Computed values

A Br atom (bonded to Si) of intact adsorbed SiBr4 on Ru(0001) slab with an ordered (2×2) overlayer of O adatoms in threefold hcp positions (¼ monolayer) (coverage 0.99 per nm²) was studied in r2SCAN on r2SCAN+rVV10 geometries (remark: at best metastable, as a reacted form is lower), where its Bader charge on Br in the ground state equals -0.60 e, its Bader charge on core-ionised Br, counting the hole's positive charge equals -0.02 e and its increase in the adsorbate's Bader electron population with the core hole (an overestimate of the charge transfer) equals 0.85.
Within r²SCAN, a Br interstitial in Pt (Fm-3m, No. 225) (most stable site, Br next to 4 Pt) (remark: run without spin, though r2SCAN would give the crystal moments) is found to have a Bader charge on Br of 0.24 e and a Bader atomic volume of bromine of 12.9 Å^3.
Within r2SCAN on r2SCAN+rVV10 geometries, a Br atom (bonded to Hf; one of 2 alike) of intact adsorbed HfBr4 on hydroxylated monoclinic ZrO2(-111) surface (4.5 bridging OH/nm²) (coverage 0.75 per nm²) (remark: a bond of the surface opens) is found to have a Bader charge on Br in the ground state of -0.62 e, a Bader charge on core-ionised Br, counting the hole's positive charge of 0.10 e, an increase in the adsorbate's Bader electron population with the core hole (an overestimate of the charge transfer) of 0.20 and a range of initial-state Br 3d5/2 core-level shifts among like atoms (max − min) of 0.29 eV.
Within r2SCAN on r2SCAN+rVV10 geometries, a Br atom (bonded to Br) of intact adsorbed Br2 on bare α-Al2O3 (0001) substrate (coverage 0.73 per nm²) (remark: less sure, as electrons probably drifted into a level that the hole pulls down; a charge-transfer final state, so the main line may lie higher) is found to have a Bader charge on core-ionised Br, counting the hole's positive charge of 0.32 e and an increase in the adsorbate's Bader electron population with the core hole (an overestimate of the charge transfer) of 0.51.